When carbon replacing oxygen in m-hafnium oxide (on the O site with 4 Hf neighbours at a mean 2.20 Å, net spin 1 μB at charge -1 and 0 μB at charge -2) is calculated with HISS (remark: one charge is never the lowest (negative U); such values missed their lab check), the Franck–Condon shift dFC in charge state -1, from the geometry of charge state -2 is 1.04 eV, the Huang–Rhys factor in charge state -1, starting from the geometry of charge state -2 is 27, the energy of the effective phonon mode at charge -1, 1D configuration coordinate for the -1/-2 transition is 31 meV, the Franck–Condon shift dFC in charge state -2, from the geometry of charge state -1 is 1.05 eV, the Huang–Rhys factor in charge state -2, starting from the geometry of charge state -1 is 27 and the energy of the effective phonon mode at charge -2, 1D configuration coordinate for the -1/-2 transition is 33 meV.

We ran DFT (r2SCAN) on a carbon interstitial in β-silicon nitride in P63/m (net spin 1 μB at charge +1 and 2 μB at charge 0, in a metastable form at charge 0) (remark: from an extrapolated curve; such values missed their lab check) and found that its Franck–Condon shift dFC in charge state 0, from the geometry of charge state +1 is 2.93 eV and its Huang–Rhys factor in charge state 0, starting from the geometry of charge state +1 is 61.

We ran hybrid DFT (HSE06) on the nitrogen–vacancy pair in diamond-cubic germanium (net spin 1 μB at charge -2 and 0 μB at charge -3) (remark: depends on the cell's size; such values missed their lab check) and found that its Franck–Condon shift dFC in charge state -2, from the geometry of charge state -3 is 0.08 eV, its Huang–Rhys factor in charge state -2, starting from the geometry of charge state -3 is 7.1, its energy of the effective phonon mode at charge -2, 1D configuration coordinate for the -2/-3 transition is 11 meV, its Franck–Condon shift dFC in charge state -3, from the geometry of charge state -2 is 0.11 eV, its Huang–Rhys factor in charge state -3, starting from the geometry of charge state -2 is 10 and its energy of the effective phonon mode at charge -3, 1D configuration coordinate for the -2/-3 transition is 11 meV.

We ran DD-r2SCAN on a platinum interstitial in α-quartz silica in P3221 (net spin 0 μB at charge 0 and 1 μB at charge -1) (remark: one charge is never the lowest (negative U); such values missed their lab check) and found that its Franck–Condon shift dFC in charge state 0, from the geometry of charge state -1 is 2.09 eV and its Franck–Condon shift dFC in charge state -1, from the geometry of charge state 0 is 2.40 eV.

We ran DFT (r2SCAN) on Se on Si's site next to Se on Si's site in diamond cubic Si in Fd-3m (net spin 0 μB at charge +2 and 1 μB at charge +1) (remark: such values missed their lab check) and found that its Franck–Condon shift dFC in charge state +2, from the geometry of charge state +1 is 0.02 eV, its Huang–Rhys factor in charge state +2, starting from the geometry of charge state +1 is 0.95, its energy of the effective phonon mode at charge +2, 1D configuration coordinate for the +2/+1 transition is 23 meV, its Franck–Condon shift dFC in charge state +1, from the geometry of charge state +2 is 0.02 eV, its Huang–Rhys factor in charge state +1, starting from the geometry of charge state +2 is 0.93 and its energy of the effective phonon mode at charge +1, 1D configuration coordinate for the +2/+1 transition is 23 meV.

When a hydrogen interstitial in zircon-type hafnium silicate (net spin 0 μB at charge +1 and 1 μB at charge 0) is calculated with hybrid DFT (HSE06) (remark: one charge is never the lowest (negative U); such values missed their lab check), the Franck–Condon shift dFC in charge state +1, from the geometry of charge state 0 is 4.65 eV.

When a vacant arsenic site in cubic gallium arsenide (net spin 1 μB at charge 0 and 0 μB at charge -1) is calculated with DFT (r2SCAN) (remark: one charge is never the lowest (negative U); such values missed their lab check), the Franck–Condon shift dFC in charge state -1, from the geometry of charge state 0 is 0.64 eV.

When arsenic replacing nitrogen next to a hydrogen interstitial in wurtzite gallium nitride (net spin 1 μB at charge 0 and 0 μB at charge -1, in a metastable form at charge 0) is calculated with HISS (remark: one charge is never the lowest (negative U); such values missed their lab check), the Franck–Condon shift dFC in charge state 0, from the geometry of charge state -1 is 0.66 eV, the Huang–Rhys factor in charge state 0, starting from the geometry of charge state -1 is 16, the energy of the effective phonon mode at charge 0, 1D configuration coordinate for the 0/-1 transition is 37 meV, the Franck–Condon shift dFC in charge state -1, from the geometry of charge state 0 is 1.10 eV, the Huang–Rhys factor in charge state -1, starting from the geometry of charge state 0 is 22 and the energy of the effective phonon mode at charge -1, 1D configuration coordinate for the 0/-1 transition is 47 meV.

When osmium replacing aluminum in sapphire (alumina) (net spin 1 μB at charge -4 and 2 μB at charge -5, in a metastable form at charge -4) is calculated with hybrid DFT (HSE06) (remark: one charge is never the lowest (negative U); the same atoms are lower as another defect; a lower electronic state was found; an unsure charge correction; such values missed their lab check), the Franck–Condon shift dFC in charge state -4, from the geometry of charge state -5 is 1.78 eV, the Huang–Rhys factor in charge state -4, starting from the geometry of charge state -5 is 53, the energy of the effective phonon mode at charge -4, 1D configuration coordinate for the -4/-5 transition is 28 meV, the Franck–Condon shift dFC in charge state -5, from the geometry of charge state -4 is 2.03 eV, the Huang–Rhys factor in charge state -5, starting from the geometry of charge state -4 is 63 and the energy of the effective phonon mode at charge -5, 1D configuration coordinate for the -4/-5 transition is 28 meV.

When a hydrogen interstitial in cubic diamond (carbon) (net spin 0 μB at charge +1 and 1 μB at charge 0) is calculated with hybrid DFT (HSE06) (remark: such values missed their lab check), the Franck–Condon shift dFC in charge state +1, from the geometry of charge state 0 is 0.24 eV, the Huang–Rhys factor in charge state +1, starting from the geometry of charge state 0 is 3.3, the energy of the effective phonon mode at charge +1, 1D configuration coordinate for the +1/0 transition is 73 meV, the Franck–Condon shift dFC in charge state 0, from the geometry of charge state +1 is 1.22 eV, the Huang–Rhys factor in charge state 0, starting from the geometry of charge state +1 is 10 and the energy of the effective phonon mode at charge 0, 1D configuration coordinate for the +1/0 transition is 116 meV.

We ran hybrid DFT (HSE06) on potassium replacing zinc in B4 zinc oxide (net spin 1 μB at charge 0 and 0 μB at charge -1) (remark: from an extrapolated curve; such values missed their lab check) and found that its Franck–Condon shift dFC in charge state 0, from the geometry of charge state -1 is 0.61 eV and its Huang–Rhys factor in charge state 0, starting from the geometry of charge state -1 is 23.

We ran DD-RSH-CAM on P on Ga's site in zinc-blende GaSb in F-43m (remark: an unsure finite-size correction; unreliable, as a larger cell changes the relaxation energy greatly) and found that its relaxation energy for electron capture in charge state +1 is 0.12 eV and its mean energy of the phonons coupled to electron capture by a center of charge +1 is 18 meV.

When interstitial O in 4H-SiC in P63mc (net spin 1 μB at charge -1 and 0 μB at charge -2, in a metastable form at charge -1) is calculated with HISS (remark: one charge is never the lowest (negative U); such values missed their lab check), the Franck–Condon shift dFC in charge state -1, from the geometry of charge state -2 is 0.73 eV, the Huang–Rhys factor in charge state -1, starting from the geometry of charge state -2 is 21, the energy of the effective phonon mode at charge -1, 1D configuration coordinate for the -1/-2 transition is 32 meV, the Franck–Condon shift dFC in charge state -2, from the geometry of charge state -1 is 1.92 eV, the Huang–Rhys factor in charge state -2, starting from the geometry of charge state -1 is 29 and the energy of the effective phonon mode at charge -2, 1D configuration coordinate for the -1/-2 transition is 65 meV.

We ran hybrid DFT (HSE06) on a vacant aluminum site in 2H-aluminum nitride (net spin 2 μB at charge -1 and 1 μB at charge -2) (remark: such values missed their lab check) and found that its Franck–Condon shift dFC in charge state -1, from the geometry of charge state -2 is 0.67 eV, its Huang–Rhys factor in charge state -1, starting from the geometry of charge state -2 is 10, its energy of the effective phonon mode at charge -1, 1D configuration coordinate for the -1/-2 transition is 54 meV, its Franck–Condon shift dFC in charge state -2, from the geometry of charge state -1 is 0.68 eV, its Huang–Rhys factor in charge state -2, starting from the geometry of charge state -1 is 10 and its energy of the effective phonon mode at charge -2, 1D configuration coordinate for the -1/-2 transition is 58 meV.

We ran DD-r2SCAN on zinc replacing lanthanum in hexagonal lanthanum oxide (net spin 1 μB at charge -2 and 0 μB at charge -3) (remark: one charge is never the lowest (negative U); such values missed their lab check) and found that its Franck–Condon shift dFC in charge state -2, from the geometry of charge state -3 is 1.58 eV, its Huang–Rhys factor in charge state -2, starting from the geometry of charge state -3 is 54, its energy of the effective phonon mode at charge -2, 1D configuration coordinate for the -2/-3 transition is 26 meV, its Franck–Condon shift dFC in charge state -3, from the geometry of charge state -2 is 1.30 eV, its Huang–Rhys factor in charge state -3, starting from the geometry of charge state -2 is 58 and its energy of the effective phonon mode at charge -3, 1D configuration coordinate for the -2/-3 transition is 19 meV.

When W on Ga's site in beta-Ga2O3 in C2/m (on the Ga site with 6 O neighbours at a mean 2.00 Å, net spin 2 μB at charge +1 and 3 μB at charge 0) is calculated with DFT (r2SCAN) (remark: one charge would lose its carrier to a band; such values missed their lab check), the Franck–Condon shift dFC in charge state +1, from the geometry of charge state 0 is 0.85 eV, the Huang–Rhys factor in charge state +1, starting from the geometry of charge state 0 is 15, the energy of the effective phonon mode at charge +1, 1D configuration coordinate for the +1/0 transition is 49 meV and the energy of the effective phonon mode at charge 0, 1D configuration coordinate for the +1/0 transition is 40 meV.

We ran HISS on rhodium replacing zirconium in monoclinic zirconia (net spin 1 μB at charge -4 and 0 μB at charge -5, in a metastable form at charge -5) (remark: one charge is never the lowest (negative U); it has rearranged away from the named sites; a lower electronic state was found; such values missed their lab check) and found that its Franck–Condon shift dFC in charge state -4, from the geometry of charge state -5 is 1.43 eV and its Franck–Condon shift dFC in charge state -5, from the geometry of charge state -4 is 1.96 eV.